First-principles data

Compound; Symmetry; Case; Method; Remark; Result
InGaZnO4 with an amorphous structure; -; "O atom (bonded to 2 In and 1 Ga; 3.58 Å from the defect) at an O vacancy (charge +2; the missing O was bonded to 2 In and 1 Zn; nearest metals In at 1.9 Å, In at 2.3 Å, Zn at 2.4 Å, Ga at 3.4 Å and Ga at 3.5 Å)"; LAK on r2SCAN geometries; "such values missed their lab check; a learned potential made the glass; includes a lasting rearrangement of the glass"; NQCC C_Q for ¹⁷O 4.68 MHz
reaction PhEt* → cyclo[C(CHCH3)CHCHCHCHCH]* + H* on Mo(321); -; PhEt: ethylbenzene; optB88-vdW//rev-vdW-DF2; not checked against measurements; ΔE_rxn (species adsorbed separately) -0.92 eV
non-crystalline SiO2 with 4.1 surface OH groups per square nanometer; -; "reaction O-H* + Ru(dmpd)2 → O-Ru(dmpd)* + Hdmpd (Ru(dmpd)2 = bis(2,4-dimethylpentadienyl)ruthenium) at a full inhibitor layer of acetic acid (bound by AcOH + OH* → C2H3O2* + H2O; 3.4 per nm²), less one molecule per cell,, 1.45 nm² surface unit cell, gas-phase pressure of 10 Pa"; transition-state theory on r2SCAN+rVV10; "not checked against measurements; a lower path may exist; a spectator ligand has slipped on or left its metal; an unconfirmed saddle; one patch of a glass that a learned potential made; the slab has a lower form; with estimated vibrations"; "log10 of the first-order pre-exponential factor for reaction of the adsorbed species in s⁻¹ at 250 °C 13.5; lg(k/s⁻¹) for the reaction starting from the adsorbed state, 250 °C -6.6"
the reaction AlH(CH3)2Br* → AlH(CH3)Br* + CH3* on Al-terminated Al3Ta(110); -; -; rev-vdW-DF2; this method puts whole depositions too far uphill; ΔE_rxn (species adsorbed separately) -0.37 eV
reaction Ir(MeCp)* + H* → Ir* + MeCpH* on Ir(211); -; MeCpH: 1-methylcyclopentadiene; rev-vdW-DF2; "this method missed its lab check; the saddle is only one stage's, and another may be higher; the barrier may be too low, as DFT didn't follow the whole path; DFT didn't follow the whole path"; barrier height from the separately adsorbed reactants 1.56 eV
amorphous indium gallium zinc oxide with an atomic ratio of In:Ga:Zn = 2:1:2; -; "H atom (neighbours Zn at 1.71 Å (which has 3 O), Zn at 1.73 Å (3 O); nearest O at 2.71 and 2.90 Å) at an O vacancy holding two H (charge +2; as one H on metal and a hydroxyl; the missing O was bonded to 1 In, 1 Ga and 2 Zn; nearest metals Zn at 1.8 Å, Zn at 2.0 Å, Ga at 2.2 Å, In at 2.9 Å and Zn at 3.3 Å)"; LAK on r2SCAN geometries; "such values missed their lab check, which had only other elements; a learned potential made the glass"; "C_Q(²H) -0.040 MHz; asymmetry parameter of the nuclear quadrupole interaction 0.88"
4H-SiC:As (P63mc, [As] = 3.0×10²¹ cm⁻³, 6.25% of Si sites); -; periodically repeated neutral dopants, k site coordinated by 4 C, r2SCAN lattice constants of the pristine host, site symmetry 3m, no SOC; TASK on r2SCAN geometries; "the same calculation in HSE06 missed its lab check; another form is close in energy, and other methods may prefer it"; "optical effective mass along the c axis (undoped host, rigid bands, same electron concentration) 1.26 m_e; optical effective mass normal to c of the undoped host at the same electron density in the rigid-band approximation 0.376 m_e"
H atom loss from gas-phase AlH3(C2H4)⁻ to give AlH2(C2H4)⁻; -; -; ωB97M-V//ωB97X-D3(BJ); not checked against measurements; reaction energy for dissociation at 0 K 2.11 eV
amorphous Si36N22C28H54 (SiCN:H, [H] = 39 at.%); -; one Kr atom, bottleneck in one cell, ring of 13 Si + 10 C + 3 N, center 1.66 Å from the closest atom of the pristine glass, closest contact d(Kr–H) = 2.51 Å; rev-vdW-DF2 on r2SCAN+rVV10 geometries; "not checked against measurements; the glass is a bond-switching model"; "energy barrier for permeation from the gas phase to the highest saddle point on the most favourable path through the glass 1.02 eV; energy barrier for diffusion along the easiest path through the glass (highest point minus lowest-energy site) 1.25 eV"
polar orthorhombic (Pca21) ZrO2 with Ca on 3.12% of the cation sites and compensating vacancies on 1.56% of the O sites; -; (001) film at +3% biaxial strain, one quasi-random Zr31CaO63 cell, single domain, axis 1 the long one and 3 along the polarization as counted from fluorite; DFT (LDA); not checked against measurements; "elastic constant C44 75 GPa; elastic constant C55 60 GPa; elastic constant C66 88 GPa"
nitrided SiO2 layer on Si(001); -; Si dangling bond (backed by three Si, a centre of the Pb family) near the interface, in the silicon, 1.0 Å away from interface 1; hybrid DFT (HSE06); "one site in one model; this method missed its lab check"; isotropic part of the 29Si hyperfine tensor at the atom with the largest spin, charge state 0 -126.1 MHz
gas-phase reaction Ni(CH2CHCH2)Cp → Ni + cyclo[CH(CH2CHCH2)CHCHCHCH]; -; -; RPBE//PBE0-D3(BJ); "the same calculation in ωB97M-V missed its lab check on main-group barriers; the saddle lies below the separated products; the products need a change of spin"; one-step enthalpy of activation, 298 K 172.9 kJ/mol
gas-phase dissociation SiH3(iPr-amd) → SiH3 + iPr-amd; -; iPr-amd: N,N'-diisopropylacetamidinato; ωB97M-V//ωB97X-D3(BJ); not checked against measurements; BDE(0 K) 3.93 eV
gaseous WO2Et2; -; name: diethyldioxotungsten; ωB97M-V//ωB97X-D3(BJ); -; "proportion of W 5d character in the extra electron's orbital in the optimised anion structure 70 %; proportion of O 2p character in the extra electron's orbital in the optimised anion structure 10 %; proportion of C 2p character in the extra electron's orbital in the optimised anion structure 6 %; proportion of W 6s character in the extra electron's orbital in the optimised anion structure 6 %; RMS radius of the excess-electron orbital in the relaxed anion 1.6 angstrom"
initially bare InP(110), after adsorbing 5.4 Cl per nm²; -; 1.47 nm² cell; r2SCAN+rVV10; "a rebuilt layer, which a real surface needn't reach; from a provisional projection"; "⟨ICOHP⟩ of Cl–In bonds, added Cl bound to 1 In -5.69 eV; ICOBI-derived mean bond order of Cl–In bonds formed by added Cl having 1 In in the first coordination shell 0.86"
pseudomorphic V/Hf(0001); -; -; rev-vdW-DF2; "the same calculation in r2SCAN+rVV10 missed its lab check on wetting; the program warned about an electronic state"; binding energy per atom of the first monolayer relative to free atoms (positive = bound) 4.69 eV
the aqueous cleavage of the Si-Br bond of SiH(SiH3)2-Br (a cluster model of silicon after a halogen's etch) by HF; -; 3 further explicit waters, etchant at 1 mol/L, direct path with no adduct; ωB97M-V/C-PCM//B3LYP-D4; "this method missed its lab check; in ωB97M-V/SMD it lies below a neighboring minimum, so is no barrier from that side"; ΔG(25 °C) for separated reactants → TS (Si–Br cleavage with Si–F formation and 2 H transfers) 30.1 kJ/mol
(2×1) Si(100) with H on every dimer atom, one each; -; "etch step (*Si)2(*SiH)GeF + HF(g) + H2O(g) → (*Si)2GeF2 + *SiH2 + H2O(g) (HF breaking the Ge-Si dimer bond, with H2O as the proton's relay; Ge in place of the reacting Si atom), 1.18 nm² slab cell"; rev-vdW-DF2//r2SCAN+rVV10; not checked against measurements; "joint adsorption energy of both molecules prior to reaction, with negative values for bound states -0.89 eV; reaction energy from the separated reactants to the separated products -0.61 eV; energy of the adsorbed products relative to the separated reactants, before desorption -0.90 eV; desorption energy of the product molecule 0.28 eV"
electron-impact cracking of SeF5 gas to SeF4⁺ + F + 2e⁻; -; -; PBE0-D3(BJ)//ωB97X-D3(BJ); not checked against measurements; thermodynamic threshold (T = 0 K) 13.55 eV
gaseous Cu(C4H2Cl6N3)2 (C4H2Cl6N3 has SMILES N=C(N=C([NH-])C(Cl)(Cl)Cl)C(Cl)(Cl)Cl); -; from the crystal with space group P-1, 1 formula unit per primitive cell; r2SCAN on an unrelaxed geometry taken from a crystal; -; energy of the S = 3/2 state relative to the S = 1/2 state 307 kJ/mol
hydroxylated m-HfO2(-111) slab with 2.3 singly coordinated and 2.3 bridge-bonded OH groups per nm² of surface; -; Si atom (bonded to O and 3 C) of intact adsorbed SiMe3(OMe), at a coverage of 0.76/nm²; r2SCAN on r2SCAN+rVV10 geometries; at best metastable, as a reacted form is lower; "Bader atomic charge q(Si) in the electronic ground state 2.88 e; atoms-in-molecules (AIM) charge on Si with the core vacancy present and its charge counted 2.10 e; number of electrons gained by the adsorbate on core-hole formation from Bader analysis, which overestimates the charge transfer 0.11"
gas-phase reaction Ga(OMe) → Ga + OMe; -; -; ωB97M(2)//PBE0-D3(BJ); not checked against measurements; bond strength as the dissociation enthalpy at T = 298 K 400.2 kJ/mol
single Hf atom on suspended single-layer 1H-NbS2 with one V_S in the top face; -; adsorption from the upper side, relaxed; rev-vdW-DF2; the same calculation in r2SCAN+rVV10 missed its lab check; z coordinate relative to the sheet's mid-plane 2.18 angstrom
zinc-blende AlP; F-43m; Sn on P's site, charge -1, no free-carrier scattering, 1e20 defects/cm³; PBEsol (partly with r2SCAN force constants) + T-matrix and Boltzmann transport; "the same calculation in r2SCAN missed its lab check on dopants that give free carriers; the defect's scattering is probably a little low"; "average phonon-defect scattering rate at 1 THz 0.78 ns⁻¹; average phonon-defect scattering rate at 1.5 THz 9.7 ns⁻¹; average phonon-defect scattering rate at 2 THz 250 ns⁻¹; average phonon-defect scattering rate at 3 THz 84 ns⁻¹; average phonon-defect scattering rate at 4 THz 100 ns⁻¹; average phonon-defect scattering rate at 6 THz 80 ns⁻¹"
Ru(0001) (clean surface); -; "reaction [C7H5O]* + Ru(tmm)(CO)3 → [C7H5O]Ru(tmm)(CO)2* + CO (Ru(tmm)(CO)3 = tricarbonyl(trimethylenemethane)ruthenium) at a full inhibitor layer of benzaldehyde (bound by benzaldehyde → C7H5O* + ½ H2; 2.5 per nm²), in-plane cell area 1.57 nm²"; r2SCAN+rVV10; "not checked against measurements; an unconfirmed saddle"; "transition-state energy referenced to the reactants at infinite separation 1.02 eV; activation energy from the adsorbed state 1.78 eV"
amorphous Si3N4 with 4.3 NH2 and 4.3 NH per 100 Å² of surface; -; "reaction N-H* + MoF6 → N-MoF5* + HF at a full inhibitor layer of acetic acid (bound by AcOH + NH2* → C2H3O2* + NH3; 4.3 per nm²), 1.16 nm² surface unit cell, gas-phase pressure of 10 Pa"; transition-state theory on rev-vdW-DF2//r2SCAN+rVV10; "not checked against measurements; its edge-sharing tetrahedra may be unusually reactive; one patch of a glass that a learned potential made; the slab has a lower form; with estimated vibrations"; "Arrhenius Ea of the reaction from the adsorbed state at 400 °C 1.09 eV; lg(k/s⁻¹) for the reaction starting from the adsorbed state, 400 °C 3.1; lg(k_rev/s⁻¹), T = 400 °C 2.9; Arrhenius-form activation energy for release of the gaseous product from the surface at 400 °C 0.34 eV; decadic logarithm of the rate constant for release of the gaseous product from the surface in s⁻¹ at 400 °C 13.0; log10 γ (γ = reaction probability per collision) at 400 °C -10.0"
orthorhombic CaSi; Cmcm; interstitial Si (Si(i)); RPBE + defect scattering theory; "not checked against measurements; less reliable, as a host atom has left its site; another form may be the real one"; average residual resistivity per at.% over crystal directions, dilute limit 45.6 μΩ cm per at.%
clean IrO2(110) surface; -; "surface O atom (bonded to 3 Ir; 2.4 Å below the surface's top heavy atom; one of 6 alike)"; PBEsol ΔSCF on r2SCAN+rVV10 geometries; "its lab check passed, but had no case like this; the thin slab distorts"; "BE(O 1s) relative to the Fermi edge with single-line experimental calibration 530.17 eV; O 1s chemical shift referenced to the substrate's own O 1s line -0.43 eV"
aqueous cleavage of the Hf-N bond of Hf(NH2)3-NHHf(NH2)3 (a cluster model of a nitrogen-rich nitride of Hf) by HF2⁻; -; explicit solvation by 3 further H2O, 1 mol dm⁻³ etchant, mechanism in which the metal first coordinates the new ligand; LC-ωPBE-D3(BJ)/SMD//B3LYP-D4; "this method missed its lab check; the metal has fewer neighbors than in many solids, so may react far more easily than its film; the metal may hold too few waters; ωB97M-V's barriers on metals are below measured ones; forms with a further bridge, which can be much lower, were left out"; "largest free energy barrier at 25 °C measured from the reactants or any preceding minimum 47.3 kJ/mol; lg(k/s⁻¹) per bond from Eyring theory at 25 °C and c(etchant) = 1 mol/L 4.5"
a-InGaO (In:Ga = 1:1); -; "O atom (bonded to 3 In and 1 Ga; to 2 In and 1 Ga without the defect; 3.36 Å from the defect) at an O vacancy holding two H (charge +2; as one H on metal and a hydroxyl; the missing O was bonded to 2 In and 1 Ga; nearest metals Ga at 1.9 Å, In at 2.3 Å, In at 2.3 Å, Ga at 3.6 Å and In at 3.7 Å)"; HSE06 on r2SCAN geometries; "such values missed their lab check; a learned potential made the glass"; NQCC C_Q for ¹⁷O -1.94 MHz
Zr(O)H → ZrH + O (gas phase); -; -; B2GP-PLYP-D3(BJ)//ωB97X-D3(BJ); "not checked against measurements; a ground state's spin is unsure"; BDE(0 K) 8.16 eV
gadolinium- and titanium-doped Pca2_1 HfO2 with the two dopants on 12.5% and 6.25% of the cation sites respectively and 3.12% of the O sites vacant for charge compensation; -; stress-free cell, one SQS of composition Hf26Gd4Ti2O62, uniform +P to -P reversal, polar ↔ spacer layers; DFT (r2SCAN); "not checked against measurements; the polar phase is strongly distorted"; "energy barrier for polarization reversal 54.9 meV per formula unit; energy of the switched state relative to the initial state, with the dopant sites unchanged 49.7 meV per formula unit; Ps along c (ΔP/2) 37.3 μC/cm2"